DFT results

Task: estimate the r²SCAN result for HfNiGe (#216) (-3.6% biaxial strain parallel to (001), zero out-of-plane strain) (remark: doubtful).
Answer: me* 0.67 mₑ

Task: estimate the PBE+D3 result for B2PSb (#160) (under uniaxial strain of -3% in the [0001] direction).
Answer: me* 0.35 mₑ